crystal, space group, system, functional, volume [Å3/atom]
LaBi2O4Cl, P4/mmm, +1% biaxial strain in the (001) plane, GGA-PBEsol, 17.6